1. 4H-SiC [P63mc], La on C's site, 4H polytype, hexagonal (h) C site, charge +3, La relaxed off the site, no free-carrier scattering, 1e20 defects/cm³, averaged over directions: HSE06 (partly with r2SCAN force constants) + T-matrix and Boltzmann transport (remark: the same calculation in r2SCAN missed its lab check on dopants that give free carriers; the defect's scattering is probably a little low; from a small supercell, whose images affect the defect strongly) lattice thermal conductivity κ_L at room temperature for a boundary mean free path of 20 nm 20.9 W m⁻¹ K⁻¹, lattice thermal conductivity κ_L at room temperature for a boundary mean free path of 100 nm 37.3 W m⁻¹ K⁻¹, lattice thermal conductivity κ_L at room temperature for a boundary mean free path of 1000 nm 52.4 W m⁻¹ K⁻¹
2. 2H-AlN, Al-site Mo, charge state -1, 4 unpaired electrons, free-carrier scattering neglected, defect concentration 1 × 10²⁰ cm⁻³, directionally averaged: r2SCAN + T-matrix and Boltzmann transport (remark: this method missed its lab check on dopants that give free carriers; the defect's scattering is probably a little low; leaves out scattering by the defect's spin or reorientation; rough, as an atom is too loosely held to be harmonic) lattice thermal conductivity at room temperature with defect scattering from force-constant changes only 125 W m⁻¹ K⁻¹
3. wurtzite ZnO, Zn-site Sr, direction-averaged, at a neutral defect density of 1e20 cm^-3: PBEsol (partly with r2SCAN force constants) + T-matrix and Boltzmann transport (remark: the same calculation in r2SCAN missed its lab check) lattice thermal conductivity κ_L at room temperature for a boundary mean free path of 20 nm 8.80 W m⁻¹ K⁻¹, lattice thermal conductivity κ_L at room temperature for a boundary mean free path of 100 nm 15.2 W m⁻¹ K⁻¹, lattice thermal conductivity κ_L at room temperature for a boundary mean free path of 1000 nm 21.9 W m⁻¹ K⁻¹
4. rhombohedral ZnInGaO4 [R3m], Ga-site Sr, ordered cell, q = -1, no phonon-electron scattering, n_def = 1e20 cm⁻³, isotropic average: HSE06 (partly with r2SCAN force constants) + T-matrix and Boltzmann transport (remark: the same calculation in r2SCAN missed its lab check on dopants that give free carriers; the real, disordered material conducts heat much less well) lattice thermal conductivity at room temperature with defect scattering from the mass difference only 24.5 W m⁻¹ K⁻¹
5. α-Ga2O3 [R-3c], O-site N, charge state +5, off-site N (interstitial–vacancy-like), free-carrier scattering neglected, directionally averaged: r2SCAN + T-matrix and Boltzmann transport (remark: this method missed its lab check on dopants that give free carriers; the defect's scattering is probably a little low) κ_L at room temperature with 1 × 10¹⁷ defects/cm³ 16.3 W m⁻¹ K⁻¹, lattice thermal conductivity at room temperature for a defect concentration of 1 × 10¹⁸ cm⁻³ 16.2 W m⁻¹ K⁻¹, lattice thermal conductivity at room temperature for a defect concentration of 1 × 10¹⁹ cm⁻³ 15.1 W m⁻¹ K⁻¹, lattice thermal conductivity κ_L (300 K, 1e20 defects/cm³) 10.4 W m⁻¹ K⁻¹, phonon heat conductivity for 1 × 10²¹ defects per cubic centimeter at room temperature 4.81 W m⁻¹ K⁻¹